First-principles data

1. gaseous TeMe(NiPr2)⁺, doublet, cation of: (diisopropylamido)(methyl)tellurium: ωB97X-D3(BJ) (remark: the ion is at best metastable) Hirshfeld partial charge on tellurium 0.51 e, Hirshfeld partial charge on the methyl (Me) ligand 0.11 e, Hirshfeld partial charge on the N(CH(CH₃)₂)₂ ligand 0.39 e, spin population (Hirshfeld) of the tellurium atom 0.46, methyl Hirshfeld spin population 0.03, diisopropylamido-ligand Hirshfeld spin 0.51